Task: estimate the the Boltzmann equation for a metal (on r2SCAN's electron-phonon coupling, with PBEsol's spin-orbit correction) result for ordered Hf0.5Zr0.5Al3 in I4/mmm, No. 139 (spin-orbit: if heavy).
Answer: phonon contribution to the electrical resistivity at 300 K at the r2SCAN level, with any spin-orbit coupling (SOC) correction included 13.68 μΩ·cm, phonon-limited resistivity along the most conductive direction at 300 K 10.82 μΩ·cm, resistivity anisotropy ρ_max/ρ_min 2.69, r2SCAN electron mean free path at 300 K, including any spin-orbit correction 17.9 nm, Drude relaxation time at 300 K (r2SCAN, with any spin-orbit correction) 25.4 fs and ρ(300 K) for 8 nm × 8 nm wire (r2SCAN, SOC-corrected where applicable) 34.1 μΩ·cm

Q: What does the Boltzmann equation for a metal (on r2SCAN's electron-phonon coupling, with PBEsol's spin-orbit correction) give for Pt2SbTe2 in P6_3/mmc, No. 194 (spin-orbit: if heavy)?
A: The phonon contribution to the electrical resistivity at 300 K at the r2SCAN level, with any spin-orbit coupling (SOC) correction included is 42.45 μΩ·cm, the phonon-limited resistivity along the most conductive direction at 300 K is 36.54 μΩ·cm, the resistivity anisotropy ρ_max/ρ_min is 1.72, the r2SCAN electron mean free path at 300 K, including any spin-orbit correction is 6.8 nm, the Drude relaxation time at 300 K (r2SCAN, with any spin-orbit correction) is 12.6 fs and the ρ(300 K) for 8 nm × 8 nm wire (r2SCAN, SOC-corrected where applicable) is 62.9 μΩ·cm.

Q: What does the Boltzmann equation for a metal (on r2SCAN's electron-phonon coupling, with PBEsol's spin-orbit correction) give for BeHfSi in P6_3/mmc, No. 194 (spin-orbit: if heavy)?
A: The phonon contribution to the electrical resistivity at 300 K at the r2SCAN level, with any spin-orbit coupling (SOC) correction included is 20.41 μΩ·cm, the phonon-limited resistivity along the most conductive direction at 300 K is 17.50 μΩ·cm, the resistivity anisotropy ρ_max/ρ_min is 1.27, the r2SCAN electron mean free path at 300 K, including any spin-orbit correction is 30.3 nm, the Drude relaxation time at 300 K (r2SCAN, with any spin-orbit correction) is 58.9 fs and the ρ(300 K) for 8 nm × 8 nm wire (r2SCAN, SOC-corrected where applicable) is 65.2 μΩ·cm.

Task: estimate the phonons alone in r2SCAN, at 300 K result for scandium monogermanide (ScGe) in Pnma, No. 62 (spin-orbit: if heavy).
Answer: phonon contribution to the electrical resistivity at 300 K at the r2SCAN level, with any spin-orbit coupling (SOC) correction included 21.56 μΩ·cm and r2SCAN electron mean free path at 300 K, including any spin-orbit correction 8.8 nm

Task: estimate the the Boltzmann equation for a metal (on r2SCAN's electron-phonon coupling, with PBEsol's spin-orbit correction) result for AcCd2Al2 in I4/mmm (spin-orbit: if heavy).
Answer: phonon contribution to the electrical resistivity at 300 K at the r2SCAN level, with any spin-orbit coupling (SOC) correction included 13.45 μΩ·cm, ρ_ph(300 K) along the best-conducting direction (r2SCAN, SOC-corrected where applicable) 12.44 μΩ·cm, ratio of worst-direction to best-direction resistivity in r2SCAN, after any SOC correction 1.29, r2SCAN electron mean free path at 300 K, including any spin-orbit correction 17.0 nm, τ_Drude(300 K) 18.0 fs and ρ(300 K) for 8 nm × 8 nm wire (r2SCAN, SOC-corrected where applicable) 41.6 μΩ·cm

Task: estimate the phonons alone in r2SCAN, at 300 K result for ordered ScSe0.75S0.25 in P-3m1, No. 164 (spin-orbit: if heavy).
Answer: phonon contribution to the electrical resistivity at 300 K at the r2SCAN level, with any spin-orbit coupling (SOC) correction included 48.50 μΩ·cm and r2SCAN electron mean free path at 300 K, including any spin-orbit correction 6.7 nm

Q: What does phonons alone in r2SCAN, at 300 K give for Ca3MgPd3 in Cmcm, No. 63 (spin-orbit: if heavy)?
A: The phonon contribution to the electrical resistivity at 300 K at the r2SCAN level, with any spin-orbit coupling (SOC) correction included is 12.16 μΩ·cm and the r2SCAN electron mean free path at 300 K, including any spin-orbit correction is 18.7 nm.

Task: estimate the the Boltzmann equation for a metal (on r2SCAN's electron-phonon coupling, with PBEsol's spin-orbit correction) result for Al3C5Hf3 in R3m, No. 160 (spin-orbit: if heavy).
Answer: phonon contribution to the electrical resistivity at 300 K at the r2SCAN level, with any spin-orbit coupling (SOC) correction included 21.94 μΩ·cm, phonon-limited resistivity along the most conductive direction at 300 K 15.05 μΩ·cm, resistivity anisotropy ρ_max/ρ_min 17.27, r2SCAN electron mean free path at 300 K, including any spin-orbit correction 15.4 nm, Drude relaxation time at 300 K (r2SCAN, with any spin-orbit correction) 18.0 fs and ρ(300 K) for 8 nm × 8 nm wire (r2SCAN, SOC-corrected where applicable) 34.1 μΩ·cm

Task: estimate the phonons alone in r2SCAN, at 300 K result for B4NScZr2 in R3m, No. 160 (spin-orbit: if heavy).
Answer: phonon contribution to the electrical resistivity at 300 K at the r2SCAN level, with any spin-orbit coupling (SOC) correction included 11.57 μΩ·cm and r2SCAN electron mean free path at 300 K, including any spin-orbit correction 26.1 nm

Q: What does the Boltzmann equation for a metal (on r2SCAN's electron-phonon coupling, with PBEsol's spin-orbit correction) give for Rh2Te in I4/mmm, No. 139 (spin-orbit: if heavy)?
A: The phonon contribution to the electrical resistivity at 300 K at the r2SCAN level, with any spin-orbit coupling (SOC) correction included is 12.84 μΩ·cm, the ρ_ph(300 K) along the best-conducting direction (r2SCAN, SOC-corrected where applicable) is 11.59 μΩ·cm, the ratio of worst-direction to best-direction resistivity in r2SCAN, after any SOC correction is 1.17, the r2SCAN electron mean free path at 300 K, including any spin-orbit correction is 18.6 nm, the τ_Drude(300 K) is 17.3 fs and the ρ(300 K) for 8 nm × 8 nm wire (r2SCAN, SOC-corrected where applicable) is 31.3 μΩ·cm.

Task: estimate the phonons alone in r2SCAN, at 300 K result for Al10CoGa2Sc2 in P4/mmm, No. 123 (spin-orbit: if heavy).
Answer: phonon contribution to the electrical resistivity at 300 K at the r2SCAN level, with any spin-orbit coupling (SOC) correction included 12.77 μΩ·cm and r2SCAN electron mean free path at 300 K, including any spin-orbit correction 11.6 nm

Task: estimate the the Boltzmann equation for a metal (on r2SCAN's electron-phonon coupling, with PBEsol's spin-orbit correction) result for AuLa5Te4 in I4/mmm, No. 139 (spin-orbit: if heavy).
Answer: phonon contribution to the electrical resistivity at 300 K at the r2SCAN level, with any spin-orbit coupling (SOC) correction included 105.14 μΩ·cm, ρ_ph(300 K) along the best-conducting direction (r2SCAN, SOC-corrected where applicable) 79.76 μΩ·cm, ratio of worst-direction to best-direction resistivity in r2SCAN, after any SOC correction 3.62, r2SCAN electron mean free path at 300 K, including any spin-orbit correction 3.4 nm, τ_Drude(300 K) 7.6 fs and ρ(300 K) for 8 nm × 8 nm wire (r2SCAN, SOC-corrected where applicable) 102.0 μΩ·cm